DFT results

free pair of neutral hafnium and tantalum atoms, lowest electronic state found, the interaction energy over the bare nuclei's repulsion
functional: scalar-relativistic r²SCAN
remark: not checked against measurements; lacks spin-orbit coupling, which matters here
screening function (1.1 Å apart): 0.00222
screening function (1.2 Å apart): 0.00148
screening function (1.3 Å apart): 0.000972
screening function (1.4 Å apart): 0.000620
screening function (1.5 Å apart): 0.000380
screening function (1.6 Å apart): 0.000219

free pair of neutral zirconium and lanthanum atoms, lowest electronic state found, the interaction energy over the bare nuclei's repulsion
functional: scalar-relativistic r²SCAN
remark: not checked against measurements; r2SCAN's free Zr atom has a configuration that isn't the lowest in CCSD(T); r2SCAN's free La atom has a configuration that isn't the lowest in CCSD(T)
screening function (1.1 Å apart): 0.00583
screening function (1.2 Å apart): 0.00421
screening function (1.3 Å apart): 0.00302
screening function (1.4 Å apart): 0.00211
screening function (1.5 Å apart): 0.00145
screening function (1.6 Å apart): 0.000963

free pair of neutral chlorine and yttrium atoms, lowest electronic state found, the interaction energy over the bare nuclei's repulsion
functional: scalar-relativistic r²SCAN
remark: not checked against measurements
screening function (1.8 Å apart): 1.99e-05
screening function (2 Å apart): -0.000723
screening function (2.2 Å apart): -0.00111

free pair of neutral yttrium and rhodium atoms, lowest electronic state found, the interaction energy over the bare nuclei's repulsion
functional: scalar-relativistic r²SCAN
remark: not checked against measurements
screening function (1.3 Å apart): 0.00194
screening function (1.4 Å apart): 0.00114
screening function (1.5 Å apart): 0.000587
screening function (1.6 Å apart): 0.000207
screening function (1.8 Å apart): -0.000215
screening function (2 Å apart): -0.000384

an isolated pair of neutral K atoms, lowest electronic state found, the interaction energy over the bare nuclei's repulsion
functional: scalar-relativistic r²SCAN
remark: not checked against measurements
screening function (0.2 Å apart): 0.274
screening function (0.25 Å apart): 0.220
screening function (0.3 Å apart): 0.178
screening function (0.35 Å apart): 0.143
screening function (0.4 Å apart): 0.116
screening function (0.45 Å apart): 0.0963

an isolated pair of neutral Tc and Sn atoms, lowest electronic state found, the interaction energy over the bare nuclei's repulsion
functional: scalar-relativistic r²SCAN
remark: not checked against measurements
screening function (0.8 Å apart): 0.0155
screening function (0.9 Å apart): 0.0108
screening function (1 Å apart): 0.00772

free pair of neutral indium and tungsten atoms, lowest electronic state found, the interaction energy over the bare nuclei's repulsion
functional: scalar-relativistic r²SCAN
remark: not checked against measurements
screening function (0.9 Å apart): 0.00750
screening function (1 Å apart): 0.00523

free pair of neutral aluminum and indium atoms, lowest electronic state found, the interaction energy over the bare nuclei's repulsion
functional: scalar-relativistic r²SCAN
remark: not checked against measurements
screening function (0.5 Å apart): 0.0655
screening function (0.6 Å apart): 0.0453
screening function (0.7 Å apart): 0.0328
screening function (0.8 Å apart): 0.0239
screening function (0.9 Å apart): 0.0167
screening function (1 Å apart): 0.0116